GGA-PBEsol gives a (100)-oriented TiNbCu2 surface (P2/m) (9.6 Å slab) an E_surf of 2.37 J/m2.